First-principles data

At the r2SCAN level, PdMoV (P4/nmm, #129) shows a mean atomic volume of 15 Å^3/atom.
At the PBEsol level, CoCrP(010) (Pnma, #62) (slab thickness = 5.2 Å) shows a specific surface energy of 2.7 J/m^2.